DFT results

PBEsol predicts that Cu4 In6 K1 (P-6m2, hexagonal) has a formation energy of -0.02 eV per atom.

PET-OMat-S (machine-learned potential) gives In2GaAs3 (I-4m2) a formation energy of -0.25 eV per atom.